Task: estimate the ωB97X-D3(BJ) result for gaseous CrO2(NEtMe)2⁻ (doublet, anion of: bis(ethylmethylamido)dioxochromium).
Answer: Cr(center)–O(ligand) distance 1.597 Å, Cr(center)–N(ligand) distance 1.887 Å, angle subtended at Cr by two N atoms 98 deg, N-Cr-O bond angle (min.) 108 deg, ∠(N–Cr–O)_max 111 deg and angle subtended at Cr by two O atoms 119 deg